Computed values

wurtzite zinc oxide [No. 186], Hᵢ–Cu_Zn complex, charge +1, spin 1/2, about Cs symmetry, nucleus: Zn with 4 O at 1.96 to 2.02 Å, 3.04 Å from the atom with the most spin, mean of 2 alike | DD-PBE0 on HSE06 geometries | quadrupole coupling eQVzz/h of ⁶⁷Zn 7.59 MHz | net spin on the atom (in its Voronoi cell) 0.000 electrons